Ba2P7I (P2_1/m) by r2SCAN+rVV10 shifted to the HSE06 gap => static refractive index n(0) 2.67, high-frequency relative permittivity 7.13, index of refraction at 589 nm 2.92, birefringence in the long-wavelength limit 0.030, birefringence at 589 nm 0.040, optical absorption edge at 1 μm⁻¹ (direct transitions only) 2.69 eV
CaMg3Ta2N6 (C2/m) by HSE06 => computed energy band gap 1.78 eV